Q: What does DFT-PBEsol give for Zn2Cd2STe3 (space group Cmm2)?
A: The formation energy referenced to the P-43m phases of Cd4STe3 and Zn4STe3 is 10.43 meV/atom.